{"formula": "amorphous GaZnO_x (Ga/Zn = 1/5)", "case": "Zn atom (bonded to 4 O at 1.90 to 2.34 Å), quenched structure 4, no defects", "xc": "LAK on r²SCAN geometries", "remark": "such values missed their lab check; a learned potential made the glass", "C_Q (e²qQ/h) of ⁶⁷Zn [MHz]": 23.2}